Computed values

| crystal | symmetry | case | theory | remark | result |
|---|---|---|---|---|---|
| MgSn5 | P-62m, No. 189 | +0.75% uniaxial strain along [0001] | DFT-PBEsol | - | average volume per atom 25.4 A^3/atom |
| InGa2AlSbP3 | Pm, No. 6 | - | DFT (LDA) | doubtful: it includes the strain energy of another functional's geometry | mixing enthalpy with respect to Pm Ga3AlSbP3 and Pm In3AlSbP3 -7.474 meV per atom |